Calculated properties

orthorhombic Hf<sub>3</sub>Ni<sub>5</sub> [Cmcm] was studied in DFT-r2SCAN, where its Re(ε) at 633 nm equals -4.0 and its absorptive part ε<sub>2</sub> of the complex permittivity for 633 nm light equals 23.

orthorhombic C<sub>2</sub>Ge<sub>2</sub>La<sub>5</sub> [Pbam] was studied in DFT-r2SCAN, where its Re(ε) at 633 nm equals 5.7 and its absorptive part ε<sub>2</sub> of the complex permittivity for 633 nm light equals 20.

Ti4Ru5Ge [P4/mmm] was studied in DFT-r2SCAN, where its Re(ε) at 633 nm equals 24 and its absorptive part ε<sub>2</sub> of the complex permittivity for 633 nm light equals 34.

tetragonal ordered CaPt<sub>2</sub>Ge<sub>0.5</sub>Si<sub>1.5</sub> [P-4m2] was studied in DFT-r2SCAN, where its Re(ε) at 633 nm equals -12 and its absorptive part ε<sub>2</sub> of the complex permittivity for 633 nm light equals 13.

hexagonal AlCTaZr [P-6m2] was studied in DFT-r2SCAN, where its Re(ε) at 633 nm equals 4.7 and its absorptive part ε<sub>2</sub> of the complex permittivity for 633 nm light equals 15.

tetragonal Bi<sub>2</sub>Pd<sub>2</sub>Sr [P4/nmm] was studied in r2SCAN+rVV10, where its Re(ε) at 633 nm equals -6.6 and its absorptive part ε<sub>2</sub> of the complex permittivity for 633 nm light equals 7.2.

Within DFT-r2SCAN, PuPd5 [Cmmm] is found to have a Re(ε) at 633 nm of 0.68 and an absorptive part ε<sub>2</sub> of the complex permittivity for 633 nm light of 21.

rhombohedral Ba<sub>2</sub>GePt<sub>6</sub>Sb [R-3m] was studied in DFT-r2SCAN, where its Re(ε) at 633 nm equals 2.6 and its absorptive part ε<sub>2</sub> of the complex permittivity for 633 nm light equals 15.

Within DFT-r2SCAN, tetragonal Ni<sub>3</sub>P [I-4] is found to have a Re(ε) at 633 nm of -1.3 and an absorptive part ε<sub>2</sub> of the complex permittivity for 633 nm light of 19.

orthorhombic GaS<sub>2</sub>Sc<sub>3</sub> [Immm] was studied in DFT-r2SCAN, where its Re(ε) at 633 nm equals 1.0 and its absorptive part ε<sub>2</sub> of the complex permittivity for 633 nm light equals 14.

Within DFT-r2SCAN, orthorhombic BiMgZr<sub>6</sub> [Amm2] is found to have a Re(ε) at 633 nm of -2.6 and an absorptive part ε<sub>2</sub> of the complex permittivity for 633 nm light of 24.

Within DFT-r2SCAN, cubic FeGaRu<sub>2</sub> [Fm-3m] is found to have a Re(ε) at 633 nm of 0.51 and an absorptive part ε<sub>2</sub> of the complex permittivity for 633 nm light of 34.

trigonal CIn<sub>2</sub>NSc<sub>4</sub> [P-3m1] was studied in DFT-r2SCAN, where its Re(ε) at 633 nm equals 0.49 and its absorptive part ε<sub>2</sub> of the complex permittivity for 633 nm light equals 13.

Within DFT-r2SCAN, orthorhombic GeLaPt<sub>3</sub> [Cmcm] is found to have a Re(ε) at 633 nm of 0.76 and an absorptive part ε<sub>2</sub> of the complex permittivity for 633 nm light of 18.

alpha-ThSi2-type LaSi<sub>2</sub> was studied in DFT-r2SCAN, where its Re(ε) at 633 nm equals -3.4 and its absorptive part ε<sub>2</sub> of the complex permittivity for 633 nm light equals 18.

Within DFT-r2SCAN, La2Cu3Si3 [Amm2] is found to have a Re(ε) at 633 nm of 4.0 and an absorptive part ε<sub>2</sub> of the complex permittivity for 633 nm light of 16.

Ba2Pt4ZnAs3 [P-4m2] was studied in DFT-r2SCAN, where its Re(ε) at 633 nm equals 0.19 and its absorptive part ε<sub>2</sub> of the complex permittivity for 633 nm light equals 14.

Within DFT-r2SCAN, La2Au3Zn4Ga [P-4m2] is found to have a Re(ε) at 633 nm of -8.4 and an absorptive part ε<sub>2</sub> of the complex permittivity for 633 nm light of 14.

tetragonal Ca<sub>2</sub>GaOY [P4/mmm] was studied in DFT-r2SCAN, where its Re(ε) at 633 nm equals 5.8 and its absorptive part ε<sub>2</sub> of the complex permittivity for 633 nm light equals 17.

Within DFT-r2SCAN, Ca4Ag2Ge [R-3m] is found to have a Re(ε) at 633 nm of -6.7 and an absorptive part ε<sub>2</sub> of the complex permittivity for 633 nm light of 17.

tetragonal AgCa<sub>5</sub>Pd<sub>4</sub> [P4/mmm] was studied in DFT-r2SCAN, where its Re(ε) at 633 nm equals -11 and its absorptive part ε<sub>2</sub> of the complex permittivity for 633 nm light equals 6.6.

Within DFT-r2SCAN, tetragonal Ba<sub>4</sub>NZn<sub>4</sub> [I4/mmm] is found to have a Re(ε) at 633 nm of -0.68 and an absorptive part ε<sub>2</sub> of the complex permittivity for 633 nm light of 5.6.

TaNiGe [P4/nmm] was studied in DFT-r2SCAN, where its Re(ε) at 633 nm equals 4.7 and its absorptive part ε<sub>2</sub> of the complex permittivity for 633 nm light equals 20.

tetragonal InRu<sub>3</sub>Y<sub>4</sub> [P4/mmm] was studied in DFT-r2SCAN, where its Re(ε) at 633 nm equals -2.7 and its absorptive part ε<sub>2</sub> of the complex permittivity for 633 nm light equals 13.

Within DFT-r2SCAN, monoclinic AlNb [P2<sub>1</sub>/m] is found to have a Re(ε) at 633 nm of 4.5 and an absorptive part ε<sub>2</sub> of the complex permittivity for 633 nm light of 23.

Ti5As2S [Pbam] was studied in DFT-r2SCAN, where its Re(ε) at 633 nm equals -0.34 and its absorptive part ε<sub>2</sub> of the complex permittivity for 633 nm light equals 21.

Within DFT-r2SCAN, orthorhombic ordered RuGa<sub>0.75</sub>Al<sub>0.25</sub> [Pmmm] is found to have a Re(ε) at 633 nm of -1.3 and an absorptive part ε<sub>2</sub> of the complex permittivity for 633 nm light of 3.8.

Within DFT-r2SCAN, tetragonal CaGeMg<sub>2</sub> [P4/nmm] is found to have a Re(ε) at 633 nm of 12 and an absorptive part ε<sub>2</sub> of the complex permittivity for 633 nm light of 22.

tetragonal Nb<sub>2</sub>PdTa [P4mm] was studied in DFT-r2SCAN, where its Re(ε) at 633 nm equals -7.7 and its absorptive part ε<sub>2</sub> of the complex permittivity for 633 nm light equals 32.

Within r2SCAN+rVV10, Ba2PtBi6 [P-3m1] is found to have a Re(ε) at 633 nm of -8.7 and an absorptive part ε<sub>2</sub> of the complex permittivity for 633 nm light of 21.

Within DFT-r2SCAN, YCuAs2 [P4/nmm] is found to have a Re(ε) at 633 nm of 2.5 and an absorptive part ε<sub>2</sub> of the complex permittivity for 633 nm light of 12.

Within DFT-r2SCAN, rhombohedral Ga<sub>2</sub>Ni<sub>3</sub>S<sub>2</sub> [R-3m] is found to have a Re(ε) at 633 nm of 3.5 and an absorptive part ε<sub>2</sub> of the complex permittivity for 633 nm light of 14.